Computed values

formula & space group & case & theory & remark & result & measured \\
\hline
ZrVGa & P4/nmm, no. 129 & constrained to the ZrVSi lattice & HSE06 & without LO-TO splitting & top optical phonon 298 cm-1 & - \\
CdZn4S4Te & R3m, no. 160 & - & HSEsol+SOC & - & calculated band gap 0.7 eV & - \\
Mg2OS & Pmmn, no. 59 & - & PBEsol & - & calculated smallest direct gap 3.188 eV & - \\
Cu8Ga & I4/mmm, no. 139 & - & r2SCAN & - & lattice constant a 7.643 Å; lattice constant c 3.623 Å; density 9.073 g/cm³; mean distance to the nearest neighbour 2.530 Å & - \\
ordered PbS0.25Te0.75 & C2/m, no. 12 & -1.5% strain applied along the [010] axis & PBEsol & - & energy relative to the unstrained cell 1.135 meV/atom; uniaxial stress, positive in tension -0.769 GPa & - \\
GaAlB2P4 & Pm & -2.4% biaxial strain in the (100) plane & MACE-MPA-0 (machine-learned potential) & - & lowest optical phonon at the zone centre (negative if imaginary) 63.62 cm⁻¹ & - \\
Zr6ZnAg & Pm-3, no. 200 & - & MACE-MPA-0 (machine-learned potential) & - & bulk modulus 92 GPa & - \\
RuNiCu4 & P4/mmm & - & SevenNet-l3i5 (machine-learned potential) & without LO-TO splitting & top optical phonon 267 cm-1 & - \\
Hg2Mg2Se3Te & P-4m2, no. 115 & +1.6% (100) biaxial strain & PET-MAD-S 1.6 (machine-learned potential) & - & volume 30 Å³/atom & - \\
CsTaN2 & Fd-3m, no. 227 & constrained to the CsVN2 lattice & LDA & without LO-TO splitting & top optical phonon 1504 cm-1 & - \\
beta-krypton difluoride & - & external pressure of 1.5 GPa & r²SCAN+rVV10 & doubtful & change in volume -6.628 % & - \\
MgY4Se7 & Cm, no. 8 & - & PBEsol & - & lattice constant a 13.00 Å; lattice constant b 3.920 Å; lattice constant c 11.87 Å; density 5.311 g/cm³; mean distance to the nearest neighbour 2.761 Å; β of the conventional cell 105.4 ° & - \\
Mg2NbRh4In & P4/mmm, no. 123 & - & PBEsol & without LO-TO splitting & top optical phonon 338 cm-1 & - \\
Ca2PdZnP2 & P-6m2, no. 187 & - & PBEsol & - & energy of formation -0.9 eV/atom & - \\
ScGaAlN3 & I4mm, no. 107 & - & PET-OMAD-S (machine-learned potential) & - & volume 10 Å³/atom & - \\
TaSiGe & P3212, no. 153 & - & BEEF-vdW & without LO-TO splitting & top optical phonon 354 cm-1 & - \\
MgYFe4 & F-43m, no. 216 & - & HSE06 & - & density of states within about 0.2 eV of the Fermi level 0.406 states/eV per atom; spin polarisation near the Fermi level 8.68 %; shear modulus (Hill average) 49.28 GPa; Young's modulus (Hill average) 122.9 GPa; elastic constant C11 132.4 GPa; elastic constant C12 55.39 GPa & - \\
silicon monosulfide (SiS) & Cmc21, no. 36 & +2% (010) biaxial strain & HSE06+D3(BJ) & - & energy relative to the unstrained cell 7.090 meV/atom; mean in-plane stress, positive in tension 2.601 GPa & - \\
Fe3Co4Ge & P4/mmm, no. 123 & external pressure of 4 GPa & r²SCAN+rVV10 & - & density of states within about 0.2 eV of the Fermi level 0.291 states/eV per atom; spin polarisation near the Fermi level 4.60 %; largest spin moment on one atom 3.135 μB & - \\
Ti3Cu4 & I4/mmm, no. 139 & +0.5% strain applied along the [001] axis & MACE-MPA-0 (machine-learned potential) & - & lowest optical phonon at the zone centre (negative if imaginary) 106.5 cm⁻¹ & - \\
RbMgAgTe2 & I-4m2, no. 119 & +0.5% strain applied along the [001] axis & r2SCAN & - & volume 32 Å³/atom & - \\
Mg3BN3 & P63/m & at 3 GPa & DSH & - & calculated smallest direct gap 4.379 eV & - \\
magnesium metastannate (MgSnO3) & P21/m, no. 11 & constrained to the MgGeO3 lattice & mTASK & - & calculated band gap 3.3 eV & MgSnO3 (phase not stated): optical gap = 3.38 eV (film, direct allowed, spray-deposited from 1:1 Mg:Sn solution, annealed at 500 C, Tauc plot) \\
hexagonal-diamond germanium & - & uniaxial ε_[1-100] = +2%, ε⊥ = 0 & PBEsol & - & energy relative to the unstrained cell 3.626 meV/atom; uniaxial stress, positive in tension 2.515 GPa & - \\